Calculated properties

With r2SCAN meta-GGA, we obtain for the (001) surface of Cu4MnTe4 (C2/m) a work function of 4.95 eV.
Calculations on Pr2AgSi3 (Imm2) with r2SCAN meta-GGA yield a shear modulus of 55 GPa and a Young's modulus of 138 GPa.
With r2SCAN, with independent particles, we obtain for Lu2PdSi3 (Pmm2) a film's extinction coefficient k at 248 nm of 2.40 and a film's refractive index n at 248 nm of 1.95.
With r2SCAN meta-GGA, we obtain for Ca2AgSi3 (Fmmm) a shear modulus of 49 GPa and a Young's modulus of 119 GPa.
Calculations on chalcopyrite LiGaTe2 (I-42d) with phonons at Γ and the response to a field (r2SCAN) yield a static permittivity, as AMSET was given it of 9.1 and a polar phonon's effective energy of 27 meV.
With r2SCAN meta-GGA, we obtain for Ag2SiO3 (P2_12_12_1) an electronic permittivity by r2SCAN of 4.34.
Calculations on ScZr2Ga2 (P4/mbm) with r2SCAN meta-GGA yield a bulk modulus of 106 GPa.
Calculations on Al2GeS (I-42d) with strained cells' levels (r2SCAN, without spin-orbit coupling) yield a holes' deformation potential of 0.8 eV.